First-principles data

Q: What does PBEsol give for CaGa$_{2}$ (space group P6$_{3}$/mmc) ((0001) biaxial strain, ε = +1%)?
A: The mean atomic volume is 20.7 Å^3/atom.

Q: What does PBEsol+U give for manganese metatitanate (space group Imma) (remark: not the ground state)?
A: The electron band mass is 0.90 m₀.